Simulation summary

ωB97X-D3(BJ) predicts that the transition state of the gas-phase ligand exchange Ir(hfac)(CO)2 + BH3 → IrH(CO)2 + BH2OC(CF3)(CHC(CF3)(O)) (singlet path, step 2 of 2; hfac: hexafluoroacetylacetonate) has a r(B–O) for the bond made in the reaction of 1.51 Å and a Mayer bond order of the B–O bond formed in the reaction of 0.82.